Computed values

[PBEsol] SrZnCdF₆ [No. 149], -1% (0001) biaxial strain: mean atomic volume = 15.2 A^3/atom
[SevenNet-0 (machine-learned potential)] AlNbO₄ [No. 30], +2.4% [100] uniaxial strain, lateral dimensions fixed (remark: without LO-TO splitting): highest Γ-point phonon frequency = 807 cm-1
[PBEsol] Ga₃AlBSb₅ [No. 44]: polycrystalline shear modulus in the Voigt-Reuss-Hill approximation = 32.59 GPa, VRH-averaged elastic modulus E = 82.47 GPa, Poisson's ratio (Voigt–Reuss–Hill average) = 0.265, empirical Vickers hardness estimate = 4.920 GPa, polycrystalline longitudinal sound velocity = 4.354 km/s, transverse acoustic velocity vT in polycrystalline form = 2.461 km/s
[rVV10] Sn₃S₄Se₂ [No. 12], -4.5% [010] uniaxial strain, lateral dimensions fixed (remark: without LO-TO splitting): highest Γ-point phonon frequency = 309 cm-1
[r2SCAN] Hf₂S [No. 194], +2.4% (101̄0) biaxial strain: mean atomic volume = 19.9 A^3/atom
[HSE06] RuPd₂NiGe₂ [No. 115], +1% strain applied along the [001] axis: mean atomic volume = 14.3 A^3/atom
[LDA] AgCdSeF [No. 129]: calculated Eg = 0.00 eV
[SevenNet-l3i5 (machine-learned potential)] W2Mo4CoRu3 [Amm2]: Debye temperature from elastic constants = 336.4 K
[PBEsol+DMFT] MnFe2Co3 [P4/mmm], -1.2% biaxial strain in the (110) plane: largest persistent d-electron local moment in the paramagnet = 3.336 μB, maximum equal-time d-shell moment = 3.543 μB
[HSE06+D3(BJ)] Al₂Ga₂TeSe₂S [No. 6]: mean atomic volume = 24.5 A^3/atom
[MACE-MPA-0+D3(BJ) (machine-learned potential)] Na₃LiCl₃Br [No. 123]: polycrystalline shear modulus in the Voigt-Reuss-Hill approximation = 17.13 GPa, VRH-averaged elastic modulus E = 42.26 GPa, frequency of the highest optical mode at Γ in the computed cell = 217.7 cm-1, Poisson's ratio (Voigt–Reuss–Hill average) = 0.234, polycrystalline longitudinal sound velocity = 4.408 km/s, transverse acoustic velocity vT in polycrystalline form = 2.599 km/s
[PBEsol+DMFT] Cu2Sb-type MnAlGe, -1% strain applied along the [001] axis: largest persistent d-electron local moment in the paramagnet = 2.073 μB, maximum equal-time d-shell moment = 2.658 μB
[PET-MAD-S 1.6 (machine-learned potential)] Ga₂Al₃P₂As₃ [No. 160]: polycrystalline shear modulus in the Voigt-Reuss-Hill approximation = 42.98 GPa, VRH-averaged elastic modulus E = 107.3 GPa, C11 = 136.2 GPa, C12 = 42.51 GPa, C13 = 33.98 GPa, C33 = 147.1 GPa
[r2SCAN+rVV10] VWN [P31m]: mean atomic volume = 11.3 A^3/atom
[MACE-MPA-0 (machine-learned potential)] Sn₂InN [No. 166]: incompressibility = 46 GPa
[HSE06] Zn2PbO4 [Fd-3m], on the lattice of Ni2PbO4: calculated Eg = 1.19 eV
[HISS] Ga2AlPSb2 [P3m1]: mean atomic volume = 25.7 A^3/atom
[MN15] InAl₂NP₂ [No. 44], at p = 4 GPa: calculated Eg (direct) = 3.339 eV
[PBEsol] Ti₄CuC₂Sb [No. 187]: mean atomic volume = 13.5 A^3/atom
[PBEsol] ZnHg₄Se₂Te₃ [No. 119]: mean atomic volume = 30.8 A^3/atom
[LDA] In₇PAs₆ [No. 160]: calculated Eg = 0.00 eV
[PBEsol] Sr₂GeSiN₄ [No. 82]: hole conductivity effective mass (directional harmonic mean) = 1.289 m_e, polycrystalline shear modulus in the Voigt-Reuss-Hill approximation = 65.89 GPa, VRH-averaged elastic modulus E = 168.5 GPa, C11 = 288.1 GPa, C12 = 74.81 GPa
[PBEsol] Cs₃AgO [No. 194]: electron effective mass m* = 0.60 m_e
[r2SCAN] Li₂SrSnSe₄ [No. 121]: lattice parameter along the a axis = 7.041 Å, cell parameter along the c axis = 8.297 Å, ρ_calc = 4.328 g/cm3, mean NN distance = 2.636 Å, average distance between Se and its 3 nearest neighbours = 2.577 Å
[r2SCAN] InGa₃As₂Sb₂ [No. 38], at p = 4 GPa: mean atomic volume = 25.6 A^3/atom
[LDA] LaNiC₂ [No. 38]: formation energy per atom = -0.29 eV atom⁻¹
[HISS] Co₂PtNi [No. 139], -1% (100) biaxial strain: calculated Eg = 0.00 eV
[PBEsol] LiZnPO₄ [No. 82]: static dielectric constant κ = 5.9
[LDA+SOC] MgRhCu₂ [No. 119] (remark: doubtful: it includes the strain energy of another functional's geometry): formation energy per atom = -0.13 eV atom⁻¹
[r2SCAN] Sc₃VRu₄ [No. 123]: formation energy per atom = -0.56 eV atom⁻¹
[r2SCAN-L] LiAgSe [Cmme]: hole conductivity effective mass (directional harmonic mean) = 0.526 m_e
[TM] Ir₃In₂Al [No. 123], +2.4% (001) biaxial strain: density of states within about 0.2 eV of the Fermi energy = 0.323 states/eV per atom, E(ε) − E(0) = 13.95 meV atom⁻¹, ⟨σ∥⟩ (tension positive) = 5.582 GPa